tetragonal HfCdNa2O4 [I-4m2], P = 3 GPa by DFT (PBEsol) -> volume 12.0 Å³/atom
RuNiGe4 [R-3m] by DFT (PBEsol) -> volume 15.9 Å³/atom